Computed values

compound	space group	case	functional	ΔE_f [eV atom⁻¹]
Nb2Mo5W5	No. 10	(1,1) superlattice	PBEsol	-0.06
AgInSeS	No. 160	(1,1) superlattice	r2SCAN	-0.50
vanadium digermanide (VGe2)	No. 139	-	HSE06	-0.13
LaCePt8	No. 123	(1,1) superlattice	PBEsol	-0.50